Relaxed structures from a DFT study of these cases:
- the reaction Zr* + F* + Hacnac(g) → Zr(acnac)* + HF(g) (acnac = 4-iminopent-2-en-2-olate) at a top Zr atom (originally bonded to 6 F) on β-ZrF4(100)
- the reaction Zr(acnac)* + 3 F* → Zr vacancy + ZrF3(acnac)(g) (acnac = 4-iminopent-2-en-2-olate) at a top Zr atom (originally bonded to 6 F) on β-ZrF4(100)
- the reaction Zr* + 4 F* → Zr vacancy + ZrF4(g) at a top Zr atom (originally bonded to 6 F) on β-ZrF4(100)
- the reaction Zr* + 4 F* + Hacnac(g) → Zr vacancy + ZrF3(acnac)(g) + HF(g) (acnac = 4-iminopent-2-en-2-olate) at a top Zr atom (originally bonded to 6 F) on β-ZrF4(100)
- the etch reaction ZrF4(s) + Hacnac(g) → ZrF3(acnac)(g) + HF(g) (acnac = 4-iminopent-2-en-2-olate) of bulk ZrF4 (C2/c)
- a top Zr atom (originally bonded to 6 F) carrying 1 acnac (the surface has 1 F fewer; acnac = 4-iminopent-2-en-2-olate) on β-ZrF4(100)

They can include metastable forms and reference structures, such as a clean host or a free molecule. Learned potentials proposed many of the starting structures, and made any amorphous part.

A slab (C5F127H8NOZr32), relaxed in r2SCAN+rVV10 with the first 54 atoms held:
174
Lattice="12.5928 0 0 3.1541 12.1914 0 0 0 32.5" pbc="T T F"
F 8.293 0.229 6.013
F 3.203 1.425 6
F 3.574 6.325 6.014
F 11.076 7.521 6
F 10.513 4.226 6.604
F 6.764 6.041 6.618
F 5.794 10.322 6.604
F 14.638 12.137 6.618
F 1.495 4.386 6.896
F 9.369 10.482 6.896
F 5.878 0.895 7.079
F 13.751 6.991 7.079
F 4.005 3.724 7.285
F 11.879 9.819 7.285
Zr 4.113 1.719 7.613
Zr 2.83 5.574 7.57
Zr 11.987 7.815 7.613
Zr 10.704 11.67 7.57
F 10.845 2.102 8.087
F 6.126 8.197 8.088
F 8.74 5.354 8.188
F 4.021 11.45 8.188
F 11.486 5.972 8.32
F 6.767 12.068 8.32
F 4.787 5.819 8.4
F 12.66 11.915 8.4
Zr 11.532 0.152 8.48
Zr 10.416 4.125 8.471
Zr 6.812 6.248 8.48
Zr 5.697 10.221 8.471
F 7.436 0.999 9.049
F 2.662 2.151 9
F 2.717 7.094 9.049
F 10.536 8.247 9.001
F 0.376 1.393 9.327
F 5.309 2.244 9.284
F 8.855 3.015 9.265
F 12.305 3.808 9.312
F 6.688 4.335 9.289
F 8.249 7.488 9.327
F 13.182 8.34 9.285
F 4.135 9.111 9.265
F 7.586 9.904 9.312
F 14.561 10.431 9.289
F 2.225 4.56 9.396
F 10.1 10.656 9.396
F 10.72 0.757 10.428
Zr 7.088 2.545 10.386
Zr 1.327 2.974 10.4
F 10.132 5.055 10.414
F 6.001 6.853 10.428
Zr 2.369 8.641 10.386
Zr 9.201 9.069 10.4
F 5.413 11.15 10.414
F 6.209 0.957 11.45
F 14.091 7.045 11.44
F 9.707 7.286 11.446
F 1.831 1.193 11.452
F 8.641 1.646 11.491
F 3.093 3.338 11.498
F 8.027 4.057 11.457
F 13.395 4.641 11.542
F 3.921 7.738 11.482
F 10.956 9.435 11.505
F 13.493 9.576 11.548
F 3.309 10.153 11.46
F 8.666 10.746 11.535
F 12.281 2.462 11.566
F 5.622 3.469 11.561
F 7.566 8.555 11.564
Zr 9.381 5.389 12.34
Zr 4.662 11.487 12.347
F 12.209 0.098 12.37
Zr 10.609 1.464 12.369
F 10.287 3.485 12.389
F 7.496 6.197 12.366
Zr 5.883 7.561 12.366
F 5.574 9.584 12.377
F 12.959 11.783 12.744
F 5.096 5.679 12.751
F 11.388 5.676 12.771
F 6.666 11.779 12.791
F 2.696 5.183 13.129
F 12.474 7.88 13.123
F 10.559 11.26 13.135
F 4.609 1.785 13.178
Zr 4.298 3.815 13.178
Zr 13.403 5.99 13.152
Zr 12.179 9.912 13.176
Zr 8.682 12.079 13.159
F 1.493 0.658 13.977
F 6.918 1.246 13.975
F 9.3 1.784 13.981
F 8.609 4.337 14.016
F 9.389 6.756 13.961
F 2.165 7.349 13.994
F 4.563 7.883 13.96
F 8.376 10.12 14.019
F 3.907 10.427 14.011
F 11.807 1.866 14.091
F 2.657 2.848 14.053
F 6.225 3.647 14.074
F 13.09 4.066 14.055
F 7.08 7.963 14.075
F 10.572 8.926 14.093
F 14.086 9.738 14.059
F 4.89 0.159 15.109
Zr 7.819 2.719 15.117
F 4.175 4.618 15.113
F 12.693 6.31 15.088
Zr 8.848 8.399 15.127
Zr 3.102 8.836 15.135
F 12.041 10.734 15.11
Zr 0.968 2.314 15.159
F 9.6 3.21 16.081
F 4.894 9.223 16.103
F 8.256 0.965 16.242
F 2.649 1.468 16.217
F 6.049 2.199 16.193
F 8.051 6.751 16.186
F 3.504 7.036 16.2
F 13.932 8.309 16.233
F 9.744 10.013 16.247
F 0.272 0.702 16.313
F 1.904 3.888 16.269
F 10.439 7.549 16.273
F 15.257 10.372 16.429
F 12.174 3.085 16.473
F 7.383 4.209 16.536
F 7.456 9.132 16.468
Zr 3.352 5.141 17.048
Zr 12.363 7.211 17.016
Zr 11.212 11.231 17.049
Zr 4.502 1.114 17.054
F 11.475 5.365 17.166
F 5.403 5.719 17.211
F 6.797 11.438 17.18
F 11.955 9.273 17.327
F 13.238 11.665 17.286
F 4.126 3.22 17.372
F 14.083 6.052 17.401
F 9.384 12.186 17.46
Zr 10.637 3.558 17.929
Zr 7.322 5.74 17.904
Zr 6.001 9.568 17.931
F 4.509 11.029 18.049
Zr 15.193 11.856 17.982
F 11.206 1.555 18.197
F 9.266 5.308 18.216
F 7.061 7.658 18.461
F 8.994 2.834 18.62
F 4.59 8.436 18.591
F 4.266 1.139 18.927
F 3.448 5.269 18.927
F 12.284 7.267 18.909
H 13.76 9.633 18.926
F 11.267 11.19 18.936
N 14.528 10.222 19.239
F 11.609 3.951 19.505
F 6.814 4.974 19.545
F 6.764 10.138 19.571
O 0.16 0.243 19.775
H 2.707 7.641 20.271
C 2.534 9.741 20.317
H 13.674 8.2 20.653
C 3.896 11.755 20.726
H 2.608 0.536 20.829
C 14.732 8.395 20.826
C 3.554 10.447 20.991
C 1.772 0.304 21.497
H 1.362 1.255 21.84
H 4.041 9.955 21.82
H 2.371 8.279 21.882
H 5.296 11.917 22.339

A slab (C5F127H8NOZr32), relaxed in r2SCAN+rVV10 with the first 54 atoms held:
174
Lattice="12.5928 0 0 3.1541 12.1914 0 0 0 32.5" pbc="T T F"
F 8.293 0.229 6.013
F 3.203 1.425 6
F 3.574 6.325 6.014
F 11.076 7.521 6
F 10.513 4.226 6.604
F 6.764 6.041 6.618
F 5.794 10.322 6.604
F 14.638 12.137 6.618
F 1.495 4.386 6.896
F 9.369 10.482 6.896
F 5.878 0.895 7.079
F 13.751 6.991 7.079
F 4.005 3.724 7.285
F 11.879 9.819 7.285
Zr 4.113 1.719 7.613
Zr 2.83 5.574 7.57
Zr 11.987 7.815 7.613
Zr 10.704 11.67 7.57
F 10.845 2.102 8.087
F 6.126 8.197 8.088
F 8.74 5.354 8.188
F 4.021 11.45 8.188
F 11.486 5.972 8.32
F 6.767 12.068 8.32
F 4.787 5.819 8.4
F 12.66 11.915 8.4
Zr 11.532 0.152 8.48
Zr 10.416 4.125 8.471
Zr 6.812 6.248 8.48
Zr 5.697 10.221 8.471
F 7.436 0.999 9.049
F 2.662 2.151 9
F 2.717 7.094 9.049
F 10.536 8.247 9.001
F 0.376 1.393 9.327
F 5.309 2.244 9.284
F 8.855 3.015 9.265
F 12.305 3.808 9.312
F 6.688 4.335 9.289
F 8.249 7.488 9.327
F 13.182 8.34 9.285
F 4.135 9.111 9.265
F 7.586 9.904 9.312
F 14.561 10.431 9.289
F 2.225 4.56 9.396
F 10.1 10.656 9.396
F 10.72 0.757 10.428
Zr 7.088 2.545 10.386
Zr 1.327 2.974 10.4
F 10.132 5.055 10.414
F 6.001 6.853 10.428
Zr 2.369 8.641 10.386
Zr 9.201 9.069 10.4
F 5.413 11.15 10.414
F 6.203 0.959 11.45
F 14.086 7.047 11.441
F 9.708 7.284 11.447
F 1.833 1.197 11.453
F 8.64 1.644 11.493
F 3.1 3.344 11.49
F 8.029 4.053 11.462
F 13.398 4.639 11.546
F 3.92 7.737 11.482
F 10.956 9.436 11.502
F 13.492 9.576 11.547
F 3.309 10.152 11.457
F 8.663 10.746 11.534
F 12.281 2.461 11.568
F 5.625 3.469 11.563
F 7.569 8.552 11.565
Zr 9.382 5.388 12.342
Zr 4.662 11.487 12.344
F 12.21 0.097 12.363
Zr 10.609 1.462 12.369
F 10.288 3.483 12.392
F 7.496 6.192 12.366
Zr 5.886 7.561 12.364
F 5.579 9.584 12.37
F 12.958 11.784 12.749
F 5.098 5.68 12.75
F 11.387 5.677 12.773
F 6.665 11.784 12.791
F 2.697 5.191 13.131
F 12.47 7.881 13.129
F 10.557 11.263 13.131
F 4.609 1.789 13.192
Zr 4.298 3.818 13.173
Zr 13.401 5.994 13.158
Zr 12.176 9.912 13.175
Zr 8.681 12.077 13.159
F 1.488 0.654 13.978
F 6.921 1.252 13.966
F 9.304 1.784 13.99
F 2.639 2.86 14.019
F 8.621 4.33 14.032
F 9.385 6.749 13.961
F 2.166 7.357 13.986
F 4.567 7.882 13.956
F 8.368 10.12 14.017
F 3.913 10.422 13.999
F 11.81 1.853 14.095
F 6.23 3.653 14.075
F 13.079 4.073 14.052
F 7.081 7.958 14.075
F 10.555 8.926 14.075
F 14.085 9.742 14.052
F 4.909 0.155 15.112
Zr 0.975 2.324 15.145
Zr 7.814 2.713 15.117
F 4.174 4.603 15.115
F 12.713 6.319 15.102
Zr 8.848 8.397 15.127
Zr 3.103 8.834 15.125
F 12.025 10.714 15.108
F 9.592 3.174 16.117
F 4.891 9.223 16.1
F 8.24 0.95 16.245
F 2.685 1.495 16.167
F 6.049 2.202 16.194
F 8.055 6.75 16.186
F 3.508 7.031 16.189
F 13.942 8.334 16.242
F 9.729 10.007 16.248
F 1.906 3.897 16.268
F 10.453 7.542 16.257
F 0.339 0.731 16.358
F 12.172 3.102 16.436
F 15.278 10.4 16.378
F 7.447 9.132 16.465
F 7.396 4.201 16.555
Zr 12.377 7.236 17.039
Zr 4.499 1.116 17.054
Zr 3.356 5.143 17.05
Zr 11.196 11.216 17.06
F 11.496 5.372 17.179
F 5.409 5.716 17.216
F 6.766 11.45 17.152
F 11.918 9.265 17.346
F 13.222 11.609 17.258
F 4.13 3.223 17.382
F 14.097 6.07 17.415
F 9.363 12.179 17.469
Zr 10.653 3.582 17.91
Zr 7.33 5.749 17.907
Zr 5.992 9.588 17.924
Zr 15.161 11.855 17.939
F 11.108 1.53 18.053
F 4.49 11.039 18.074
F 9.288 5.336 18.207
F 7.051 7.663 18.458
F 4.585 8.454 18.589
F 9.061 2.913 18.751
F 4.217 1.134 18.922
F 3.451 5.259 18.93
F 12.243 7.225 18.925
F 11.252 11.238 18.944
O 14.69 10.419 19.263
F 11.849 3.728 19.394
F 6.842 4.987 19.557
F 6.782 10.15 19.554
N 0.189 0.535 19.775
H 12.919 1.542 19.83
H 2.634 7.87 19.965
C 2.692 9.948 20.327
C 2.291 8.576 20.726
H 13.794 8.51 20.756
C 3.85 12.077 20.807
C 3.598 10.706 21.039
H 2.609 0.494 21.437
H 2.712 8.291 21.686
C 1.573 0.621 21.768
H 1.354 1.688 21.772
H 4.055 10.257 21.909
H 1.493 0.224 22.778

A slab (C5F127H8NOZr32), relaxed in r2SCAN+rVV10 with the first 54 atoms held:
174
Lattice="12.5928 0 0 3.1541 12.1914 0 0 0 32.5" pbc="T T F"
F 8.293 0.229 6.013
F 3.203 1.425 6
F 3.574 6.325 6.014
F 11.076 7.521 6
F 10.513 4.226 6.604
F 6.764 6.041 6.618
F 5.794 10.322 6.604
F 14.638 12.137 6.618
F 1.495 4.386 6.896
F 9.369 10.482 6.896
F 5.878 0.895 7.079
F 13.751 6.991 7.079
F 4.005 3.724 7.285
F 11.879 9.819 7.285
Zr 4.113 1.719 7.613
Zr 2.83 5.574 7.57
Zr 11.987 7.815 7.613
Zr 10.704 11.67 7.57
F 10.845 2.102 8.087
F 6.126 8.197 8.088
F 8.74 5.354 8.188
F 4.021 11.45 8.188
F 11.486 5.972 8.32
F 6.767 12.068 8.32
F 4.787 5.819 8.4
F 12.66 11.915 8.4
Zr 11.532 0.152 8.48
Zr 10.416 4.125 8.471
Zr 6.812 6.248 8.48
Zr 5.697 10.221 8.471
F 7.436 0.999 9.049
F 2.662 2.151 9
F 2.717 7.094 9.049
F 10.536 8.247 9.001
F 0.376 1.393 9.327
F 5.309 2.244 9.284
F 8.855 3.015 9.265
F 12.305 3.808 9.312
F 6.688 4.335 9.289
F 8.249 7.488 9.327
F 13.182 8.34 9.285
F 4.135 9.111 9.265
F 7.586 9.904 9.312
F 14.561 10.431 9.289
F 2.225 4.56 9.396
F 10.1 10.656 9.396
F 10.72 0.757 10.428
Zr 7.088 2.545 10.386
Zr 1.327 2.974 10.4
F 10.132 5.055 10.414
F 6.001 6.853 10.428
Zr 2.369 8.641 10.386
Zr 9.201 9.069 10.4
F 5.413 11.15 10.414
F 6.203 0.96 11.45
F 14.087 7.048 11.442
F 9.708 7.284 11.447
F 1.833 1.197 11.453
F 8.64 1.643 11.493
F 3.1 3.343 11.49
F 8.029 4.053 11.462
F 13.397 4.64 11.546
F 3.921 7.737 11.482
F 10.957 9.435 11.5
F 13.492 9.576 11.547
F 3.31 10.152 11.457
F 8.663 10.746 11.533
F 12.281 2.461 11.568
F 5.624 3.47 11.563
F 7.569 8.552 11.565
Zr 9.382 5.389 12.342
Zr 4.662 11.487 12.344
F 12.21 0.097 12.363
Zr 10.609 1.462 12.369
F 10.288 3.483 12.393
F 7.496 6.192 12.366
Zr 5.886 7.561 12.364
F 5.579 9.584 12.37
F 12.959 11.784 12.749
F 5.098 5.68 12.75
F 11.387 5.678 12.773
F 6.665 11.784 12.79
F 2.697 5.191 13.13
F 12.471 7.88 13.129
F 10.557 11.264 13.127
F 4.609 1.789 13.193
Zr 4.298 3.818 13.173
Zr 13.401 5.994 13.159
Zr 12.175 9.911 13.174
Zr 8.681 12.077 13.16
F 1.488 0.653 13.979
F 6.921 1.251 13.967
F 9.304 1.784 13.989
F 2.638 2.86 14.018
F 8.62 4.33 14.031
F 9.385 6.749 13.961
F 2.166 7.355 13.989
F 4.568 7.881 13.957
F 8.368 10.121 14.016
F 3.913 10.421 13.998
F 11.811 1.853 14.095
F 6.23 3.652 14.076
F 13.079 4.073 14.053
F 7.081 7.959 14.075
F 10.554 8.925 14.073
F 14.085 9.741 14.053
F 4.909 0.154 15.112
Zr 0.975 2.324 15.146
Zr 7.814 2.713 15.116
F 4.173 4.604 15.114
F 12.712 6.319 15.103
Zr 8.847 8.398 15.128
Zr 3.104 8.834 15.125
F 12.022 10.714 15.106
F 9.594 3.178 16.114
F 4.893 9.224 16.1
F 8.242 0.952 16.245
F 2.687 1.496 16.167
F 6.051 2.202 16.194
F 8.055 6.751 16.187
F 3.509 7.032 16.191
F 13.942 8.336 16.244
F 9.73 10.005 16.247
F 1.906 3.898 16.268
F 10.455 7.54 16.256
F 0.342 0.732 16.361
F 12.172 3.102 16.437
F 2.693 10.4 16.378
F 7.448 9.135 16.465
F 7.397 4.201 16.555
Zr 12.378 7.237 17.041
Zr 4.5 1.117 17.053
Zr 3.356 5.143 17.05
Zr 11.197 11.217 17.058
F 11.501 5.371 17.187
F 5.41 5.713 17.217
F 6.763 11.452 17.156
F 13.226 11.602 17.243
F 11.916 9.265 17.348
F 4.131 3.223 17.38
F 14.098 6.072 17.416
F 9.364 12.176 17.465
Zr 10.651 3.581 17.909
Zr 7.33 5.749 17.908
Zr 5.99 9.591 17.926
Zr 15.157 11.854 17.937
F 11.095 1.527 18.041
F 4.489 11.046 18.086
F 9.29 5.339 18.206
F 7.046 7.664 18.454
F 4.581 8.46 18.591
F 9.055 2.917 18.747
F 4.232 1.137 18.922
F 3.451 5.257 18.931
F 12.244 7.226 18.926
F 11.264 11.25 18.941
O 14.68 10.413 19.252
F 11.847 3.707 19.396
F 6.845 4.995 19.561
F 6.787 10.145 19.555
N 0.153 0.539 19.785
H 12.864 1.548 19.846
H 2.603 7.872 19.931
C 2.671 9.945 20.324
C 2.282 8.566 20.711
H 13.786 8.499 20.769
C 3.785 12.09 20.835
C 3.551 10.713 21.057
H 2.504 0.443 21.632
H 2.728 8.267 21.656
C 1.449 0.646 21.839
H 1.292 1.722 21.762
H 3.993 10.269 21.937
H 1.24 0.315 22.854

A slab (C5F127H8NOZr32), relaxed in r2SCAN+rVV10 with the first 54 atoms held:
174
Lattice="12.5928 0 0 3.1541 12.1914 0 0 0 32.5" pbc="T T F"
F 8.293 0.229 6.013
F 3.203 1.425 6
F 3.574 6.325 6.014
F 11.076 7.521 6
F 10.513 4.226 6.604
F 6.764 6.041 6.618
F 5.794 10.322 6.604
F 14.638 12.137 6.618
F 1.495 4.386 6.896
F 9.369 10.482 6.896
F 5.878 0.895 7.079
F 13.751 6.991 7.079
F 4.005 3.724 7.285
F 11.879 9.819 7.285
Zr 4.113 1.719 7.613
Zr 2.83 5.574 7.57
Zr 11.987 7.815 7.613
Zr 10.704 11.67 7.57
F 10.845 2.102 8.087
F 6.126 8.197 8.088
F 8.74 5.354 8.188
F 4.021 11.45 8.188
F 11.486 5.972 8.32
F 6.767 12.068 8.32
F 4.787 5.819 8.4
F 12.66 11.915 8.4
Zr 11.532 0.152 8.48
Zr 10.416 4.125 8.471
Zr 6.812 6.248 8.48
Zr 5.697 10.221 8.471
F 7.436 0.999 9.049
F 2.662 2.151 9
F 2.717 7.094 9.049
F 10.536 8.247 9.001
F 0.376 1.393 9.327
F 5.309 2.244 9.284
F 8.855 3.015 9.265
F 12.305 3.808 9.312
F 6.688 4.335 9.289
F 8.249 7.488 9.327
F 13.182 8.34 9.285
F 4.135 9.111 9.265
F 7.586 9.904 9.312
F 14.561 10.431 9.289
F 2.225 4.56 9.396
F 10.1 10.656 9.396
F 10.72 0.757 10.428
Zr 7.088 2.545 10.386
Zr 1.327 2.974 10.4
F 10.132 5.055 10.414
F 6.001 6.853 10.428
Zr 2.369 8.641 10.386
Zr 9.201 9.069 10.4
F 5.413 11.15 10.414
F 6.221 0.952 11.441
F 1.83 1.194 11.436
F 8.643 1.649 11.511
F 3.086 3.341 11.51
F 8.029 4.051 11.469
F 13.392 4.652 11.532
F 14.071 7.059 11.45
F 9.707 7.284 11.451
F 3.916 7.73 11.477
F 10.978 9.436 11.469
F 3.31 10.146 11.463
F 8.675 10.734 11.544
F 12.278 2.464 11.56
F 5.625 3.481 11.553
F 7.567 8.551 11.571
F 13.494 9.574 11.551
Zr 9.38 5.386 12.348
Zr 4.665 11.489 12.34
F 12.213 0.098 12.362
Zr 10.611 1.464 12.374
F 10.29 3.486 12.393
F 7.49 6.188 12.366
Zr 5.88 7.562 12.362
F 5.575 9.584 12.376
F 5.1 5.683 12.748
F 11.388 5.682 12.785
F 6.673 11.785 12.754
F 12.959 11.791 12.778
F 4.62 1.789 13.133
F 2.699 5.182 13.128
F 10.56 11.275 13.117
Zr 4.312 3.821 13.18
Zr 13.408 5.984 13.155
F 12.468 7.883 13.189
Zr 12.164 9.906 13.16
Zr 8.681 12.088 13.157
F 1.531 0.679 13.941
F 6.926 1.244 13.991
F 9.333 1.809 14.036
F 13.111 4.04 14.014
F 9.355 6.73 13.963
F 2.164 7.352 13.989
F 4.553 7.888 13.952
F 10.461 8.931 13.957
F 14.105 9.765 14.042
F 8.324 10.167 14.049
F 3.92 10.448 14.017
F 11.82 1.873 14.068
F 2.715 2.85 14.093
F 6.224 3.62 14.081
F 8.638 4.308 14.057
F 7.067 7.953 14.084
F 4.847 0.221 15.09
Zr 0.988 2.31 15.139
Zr 7.826 2.707 15.149
F 4.199 4.671 15.106
F 12.737 6.252 15.112
Zr 8.83 8.411 15.111
Zr 3.092 8.85 15.123
F 11.987 10.6 15.101
F 10.506 7.552 16.134
F 4.905 9.226 16.079
F 0.242 0.659 16.178
F 8.26 0.892 16.23
F 1.9 3.94 16.23
F 8.133 6.766 16.242
F 3.466 7.065 16.21
F 13.865 8.353 16.188
F 9.732 9.969 16.24
F 2.603 1.485 16.261
F 6.101 2.171 16.253
F 9.474 3.192 16.346
F 12.216 3.056 16.465
F 7.277 4.278 16.461
F 7.434 9.126 16.475
F 2.727 10.327 16.487
Zr 3.342 5.151 17.035
Zr 12.353 7.22 16.994
Zr 4.488 1.112 17.052
F 11.409 5.356 17.142
Zr 11.207 11.183 17.066
F 6.734 11.459 17.144
F 13.243 11.43 17.154
F 4.137 3.222 17.305
F 5.366 5.77 17.265
F 14.074 6.091 17.425
F 11.856 9.209 17.444
F 9.339 12.13 17.433
F 10.743 1.458 17.753
Zr 7.31 5.737 17.895
Zr 5.954 9.597 17.921
Zr 15.146 11.936 17.901
Zr 10.805 3.511 18.025
F 4.466 11.082 18.148
F 9.205 5.062 18.224
F 7.028 7.637 18.47
F 4.555 8.475 18.59
F 4.253 1.15 18.923
F 3.376 5.14 18.923
F 12.164 7.11 18.897
F 11.297 11.35 18.936
O 12.82 1.262 19.06
H 12.421 5.2 19.185
N 12.447 4.185 19.29
F 14.618 10.934 19.42
F 6.797 4.877 19.491
F 6.816 10.139 19.522
F 9.893 2.995 19.603
C 0.868 1.403 20.187
C 13.224 3.91 20.328
H 5.515 12.09 20.27
H 13.527 6.023 20.671
C 1.466 0.195 20.823
C 1.032 2.637 20.777
H 3.922 11.549 20.794
C 13.747 5.063 21.134
H 2.231 4.969 21.272
H 1.621 2.641 21.684
H 1.756 0.397 21.851
H 13.285 5.038 22.125
